LDA predicts that a (0001) film of CoCu2 (about 13 Å thick ({111} on the underlying cubic axes), with Mg for the outermost Cu) has a mean density of states in a window of roughly ±0.2 eV centred on E_F of 0.852 states/eV per atom, a near-E_F spin polarization of -41.45 % and a largest single-site spin moment (m_max) of 1.303 μB.